Calculated properties

| Formula | System | Method | Remark | Initial-state Zn 1s binding-energy shift (relative to its element's mean in the defect-free film) [eV] | Initial-state Zn 1s binding-energy shift (relative to the same atom without the defect) [eV] |
|---|---|---|---|---|---|
| a-InGaZnO4 | Zn atom (bonded to 5 O; 2.84 Å from the defect) at interstitial H (charge -1; as H on metal; nearest metals Zn at 1.6 Å, In at 2.1 Å, Zn at 2.8 Å, In at 3.0 Å and Ga at 3.3 Å) | DFT-r2SCAN | not checked against measurements; a learned potential made the glass; usually not the lowest form at this charge; without the cell's charged background, about 0.2 eV higher per unit of positive charge; with the core hole its sign may differ | -0.02 | 0.29 |